crystal & case & method & remark & result \\
\hline
vacuum-separated ZrO$_{2}$ (100) slab containing 8 cation planes and constructed from the tetragonal structure (space group P42/nmc) & indices referred to a 3.6 × 3.6 × 5.2 Å cell, 1 × (2 N substituting for 3 O) per 37 Å² surface cell on each side & r2SCAN+rVV10 & not checked against measurements; it may have no barrier to the lower form; only metastable & spacing between cation layers 1 and 2 (counted from the surface, mean of both faces) 1.660 Å; spacing between cation layers 2 and 3 (counted from the surface, mean of both faces) 1.696 Å; spacing between cation layers 3 and 4 (counted from the surface, mean of both faces) 1.918 Å; spacing between cation layers 4 and 5 (counted from the surface, mean of both faces) 1.708 Å \\
free-standing HfO$_{2}$ slab (parent phase: monoclinic P21/c, orientation: ($\bar{1}$11), cation layers: 2) & in-plane lattice constants optimized, areas taken before relaxation, unpassivated & r2SCAN+rVV10 & not checked against measurements & spacing between cation layers 1 and 2 (counted from the surface, mean of both faces) 3.222 Å \\
free-standing Hf$_{0.5}$Zr$_{0.5}$O$_{2}$ slab (parent phase: monoclinic P21/c, orientation: (100), cation layers: 2) & Hf and Zr alternating from plane to plane, clean and uncapped & r2SCAN+rVV10 & not checked against measurements & spacing between cation layers 1 and 2 (counted from the surface, mean of both faces) 2.104 Å \\